{"compound": "amorphous InGaZnO4 of low density (4.75 g/cm³)", "system": "Zn atom (bonded to 4 O; to 3 O without the defect; 2.33 Å from the defect) at an O vacancy holding one H (charge +1; as H on metal; the missing O was bonded to 2 Ga and 1 Zn; nearest metals Ga at 1.7 Å, Ga at 1.9 Å, Zn at 2.3 Å, Ga at 3.6 Å and In at 3.8 Å)", "method": "DFT-r2SCAN", "remark": "not checked against measurements; a learned potential made the glass; without the cell's charged background, about 0.2 eV higher per unit of positive charge; with the core hole its sign may differ", "initial-state Zn 1s binding-energy shift (relative to its element's mean in the defect-free film) [eV]": 0.51, "initial-state Zn 1s binding-energy shift (relative to the same atom without the defect) [eV]": 0.32}